Computed values

Ti$_4$BO (space group P2/m) by HSE => formation energy -1.13 eV/atom
In2Al2As3Sb (space group R3m) by LAK => calculated smallest direct gap 0.283 eV
Ca$_2$LaTaO$_6$ (space group C2/m) by r²SCAN => hole mass (harmonic mean over directions) 2.275 m_e
ferroelectric lithium metatantalate, -1.5% uniaxial strain parallel to [0001] by HSE => calculated band gap 4.92 eV; vs measured: unstrained LiTaO3 (R3c): band gap = 4.7 eV